crystal  space group  method  ΔE$_{f}$ [eV/atom]
SrAuIn  P-62m  r2SCAN meta-GGA  -0.7